First-principles data

Task: estimate the rev-vdW-DF2 result for atomic F adsorbed on Si-terminated ZrSi2(021) (axes c < a < b) (remark: this method missed its lab check).
Answer: chemisorption or physisorption energy (negative if bound) -5.38 eV and formation energy referenced to gas-phase HF and H2 -1.48 eV

Task: estimate the RPBE on rescaled r2SCAN geometries result for cleavage along the (110) plane of niobium metal (Nb) (space group Im-3m) (bulk interplanar distance at the cut d = 2.34 Å) (remark: not checked against measurements).
Answer: relaxed W_sep (1×1 cell, total for the two surfaces) 3.88 J m⁻², unrelaxed work of separation (both surfaces combined) 3.98 J m⁻² and maximum traction under rigid separation (estimated at the r2SCAN peak-traction opening) 22.9 GPa

Q: What does PBE0-D3(BJ) on r2SCAN+rVV10 geometries give for the reaction Ge-S + H2O → Ge-OH + H-S of one molecule with one Ge-S bond in non-crystalline GeS2 (attack at Ge 3-fold coordinated by S, leaving S 2-fold coordinated by Ge with a 100° bond angle, one 2.14 Å bond chosen for low TS and product energies) (remark: barely checked against measurements; a learned potential made the glass; probably about 0.2 eV too low, to judge by coupled cluster on molecules; the attacked bond doesn't fully break)?
A: The E_TS (vs. free gas + empty glass) is -0.06 eV and the energy barrier relative to the most stable pre-reaction complex at the bond is 1.35 eV.

Q: What does r²SCAN give for aluminum substituting for gallium complexed with fluorine at an interstitial site in alpha-gallium(III) nitride (q = +1) (remark: such values missed their lab check)?
A: The initial-state chemical shift of the nitrogen 1s binding energy for one atom 1.9 Å from the centre of the defect, referenced to the perfect lattice is -0.01 eV, the initial-state chemical shift of the nitrogen 1s binding energy for one atom 2.1 Å from the centre of the defect, referenced to the perfect lattice is 0.11 eV, the initial-state chemical shift of the nitrogen 1s binding energy for one atom 2.2 Å from the centre of the defect, referenced to the perfect lattice is 0.13 eV, the initial-state chemical shift of the nitrogen 1s binding energy for one atom 2.4 Å from the centre of the defect, referenced to the perfect lattice is 2.78 eV, the initial-state chemical shift of the nitrogen 1s binding energy for one atom 3.3 Å from the centre of the defect, referenced to the perfect lattice is 0.63 eV and the initial-state N 1s core-level binding-energy shift relative to the perfect crystal, averaged over 2 atoms 3.5 Å from the defect center is 0.48 eV.